DFT results

Compound & System & Theory & Seebeck coefficient at 300 K (doping 1e+18 per cm³) [μV/K] & Seebeck coefficient at 300 K (doping 1e+19 per cm³) [μV/K] & Seebeck coefficient at 300 K (doping 1e+20 per cm³) [μV/K] & Seebeck coefficient at 300 K (doping 1e+21 per cm³) [μV/K] \\
\hline
β-HBO$_2$ & electrons in the conduction band & r²SCAN with spin–orbit coupling & -422 & -229 & -78 & -32 \\